First-principles data

## Sr₂LiCuP₂ (Pmm2), (1,1) superlattice
r²SCAN results
average distance between Li and its 3 nearest neighbours: 2.438 Å